LDA run on rhombohedral RhV3Hf2 (R-3m), (0001) biaxial strain, ε = +1% finished: theoretical band gap = 0.00 eV
HSE06 run on tetragonal Au3Li2Ce (P4/mmm) finished: theoretical band gap = 0.00 eV